First-principles data

We ran r2SCAN on hcp Ru(11-20) under a thin melt-quenched Ta layer (film areal density 26×10¹⁴ cm⁻², averaged over 2 structural models, A = 80 Å²) (remark: a learned potential made the layer) and found that its mean Ru-Ta bond length between added atoms and the substrate is 2.85 Å.